DFT results

crystal	symmetry	system	functional	remark	result
wurtzite ZnO	P63mc	As on O's site, in its lowest form at each charge	DD-r²SCAN	not checked against measurements	lowest of the three principal elastic dipole components, charge -1, Fermi level pinned to the VBM (positive = lattice dilation) 15.2 eV; intermediate principal component of the defect elastic dipole in charge state -1, Fermi energy at the valence-band maximum, positive for a defect that expands the host 15.2 eV; largest principal elastic dipole component, q = -1, Fermi level referenced to and set at the VBM (positive sign for lattice dilation) 15.9 eV
Si0.5Ge0.5(100)-(2×1), with one F on each dimer atom	-	etch step (*GeF)(*Si)2SiF + HF(g) → (*GeF)(*Si)SiF2 + *SiH (HF breaking the Si-Si back bond), at the Si that starts bonded to F at 1.60, Si at 2.35, Si at 2.36 and Ge at 2.47 Å, whose 2.36 Å bond breaks, 1.22 nm² cell	rev-vdW-DF2//r²SCAN+rVV10	not checked against measurements; one random arrangement of the alloy	reactant adsorption energy (negative if bound) -0.52 eV; ΔE_rxn from isolated reactants to product -0.79 eV
gaseous n-C3F7	-	name: heptafluoropropyl radical	r²SCAN-D4//ωB97X-D3(BJ)	-	adiabatic ionization energy 9.19 eV
β-Si3N4	-	silicon on the nitrogen site (Si_{N}), in its lowest form at each charge	HSE06	not checked against measurements	relaxation volume of the defect with charge -1, electron chemical potential at the VBM 11.9 Å³; Ω_rel for q = -1 with EF at the conduction-band minimum 9.6 Å³; change in formation energy per unit tensile biaxial strain in the (001) plane for charge state -1 with the Fermi level at the valence band maximum -248 meV/%; strain derivative of the defect formation energy for uniaxial stress along [100] (tensile strain positive), charge state -1, EF at the VBM, minimum over defect orientations -219 meV/%; max. dE_f/dε over orientations (uniaxial stress ∥ [100], tensile ε > 0, q = -1, EF = E_VBM) 109 meV/%
the reaction Ru(acac)2(CO)2* → Ru(acac)2(CO)* + CO* on Ru(0001) precovered with 1.9 acac per nm²	-	1.59 nm² cell, acac: acetylacetonate	harmonic transition-state theory on RPBE//rev-vdW-DF2	the saddle has no imaginary mode on a rigid slab; may be too fast, as any rise to the separated fragments isn't counted; the reactant is unbound in this method, so this means little	log10(k1/s⁻¹), forward step, T = 200 °C 7.1; log10(k1/s⁻¹), forward step, T = 300 °C 8.1; log10(k1/s⁻¹), forward step, T = 400 °C 8.7
amorphous In-Ga-Zn-O (In:Ga:Zn = 1:1:4)	-	O atom (bonded to 1 In and 3 Zn; 3.58 Å from the defect) at interstitial H (charge +1; as a hydroxyl; nearest metals Zn at 2.4 Å, Zn at 2.4 Å, Zn at 2.5 Å, Zn at 2.7 Å and Zn at 2.8 Å)	LAK on r²SCAN geometries	such values missed their lab check; a learned potential made the glass	C_Q(¹⁷O) 2.84 MHz
bare Mo(110) surface	-	Mo(CO)6 adsorbed on a full inhibitor layer of hexafluoroacetylacetone (enol) (bound by Hhfac → C5HO2F6* + ½ H2; 2.6 per nm²), less one molecule per cell,, 1.54 nm² cell	transition-state theory on optB88-vdW//r²SCAN+rVV10	not checked against measurements; with estimated vibrations	activation energy for molecular desorption from the Arrhenius equation at 250 °C 1.05 eV; log10 of the first-order rate constant for molecular desorption in s⁻¹ at 150 °C 6.5; log10 of the first-order rate constant for molecular desorption in s⁻¹ at 250 °C 9.0; log10 of the first-order rate constant for molecular desorption in s⁻¹ at 350 °C 10.6
PH3 on unpassivated C54-TiSi2(001)	-	coverage 0.64 per nm², intact	optB88-vdW	not checked against measurements; the thin slab distorts; the surface is metastable, as it has a lower form; at best metastable, as a reacted form is lower in r2SCAN+rVV10	adsorption energy E_ads (negative = exothermic) -1.12 eV
gaseous MnCl(CO)3	-	name: tricarbonylchloromanganese	ωB97M-V without VV10//ωB97X-D3(BJ)	-	electric dipole moment 1.80 D
gaseous MoOS2	-	name: oxodisulfidomolybdenum	r²SCAN-D4//ωB97X-D3(BJ)	not checked against measurements	vertical IE 9.21 eV; first adiabatic ionization energy (cation relaxes to a rearranged structure) 8.52 eV; vertical EA 3.12 eV; electron affinity (adiabatic) 3.44 eV; VDE of the anion 3.83 eV
OH neutral loss (GaH2(OH)⁻ → GaH2⁻, gas phase)	-	-	ωB97M-V//ωB97X-D3(BJ)	not checked against measurements	D(0 K) 3.49 eV
GaN (wurtzite), Ca content 8.33% and Ti content 8.33% of cation sites	-	(0001) film at -2% biaxial strain, one quasi-random Ga40Ca4Ti4N48 cell	PBEsol	not checked against measurements	ε⊥^S (static, E ⊥ c) 10.88; static relative permittivity εr along c at constant strain 13.76
N_O in amorphous In-Ga-Zn-O (In:Ga:Zn = 3:1:2)	-	charge -1, as a nitride ion, with N bonded to In at 2.06 Å, In at 2.11 Å, In at 2.13 Å, In at 2.22 Å	r2SCAN	a learned potential made the glass	highest local vibrational mode frequency of the defect (harmonic, frozen host) 700 cm^-1; Bader charge on that N atom -1.51 e
silylated SiO2 (α-cristobalite, (101) face) with 2.4 –OSi(CH₃)₃ and 2.4 residual OH per nm²	-	N atom (in a molecule with no bond to the surface; bonded to 2 C; accepting an H bond from O) of intact adsorbed pyridine, coverage 0.61 per nm²	r²SCAN on r²SCAN+rVV10 geometries	one of several forms of this termination	net Bader charge of the nitrogen atom in the ground state -1.32 e; N Bader charge (core-hole state, incl. hole charge) -1.18 e; extra electrons in the adsorbate's Bader volumes with the core hole relative to the ground state (overestimate of charge transfer) 0.12
amorphous In-Ga-Zn oxide (In:Ga:Zn = 1:1:2)	-	O atom (bonded to 3 Zn; to 4 Zn without the defect; 3.51 Å from the defect) at an O vacancy holding two H (charge 0; as two H on metals; the missing O was bonded to 3 In and 1 Zn; nearest metals In at 2.1 Å, Zn at 2.3 Å, In at 2.5 Å, In at 2.6 Å and Zn at 3.4 Å)	LAK on r²SCAN geometries	such values missed their lab check; a learned potential made the glass; includes a lasting rearrangement of the glass	C_Q(¹⁷O) 3.44 MHz
InGaZnO4 (amorphous, quench rate = 3 K/ps)	-	O vacancy (charge +1; the missing O was bonded to 2 In, 1 Ga and 1 Zn; nearest metals Ga at 1.6 Å, Zn at 2.0 Å, In at 2.1 Å, In at 2.5 Å and Zn at 3.3 Å)	r2SCAN	not checked against measurements; a learned potential made the glass; this form is never the stable one in HSE06	standard deviation σ of the entire In, Ga and H hyperfine pattern in ESR 45.0 mT; standard deviation of the full EPR spectrum due to In, Ga and H hyperfine splittings excluding the largest-contributing nucleus 22.7 mT; spin PR (fraction of the ~170-atom supercell) 0.072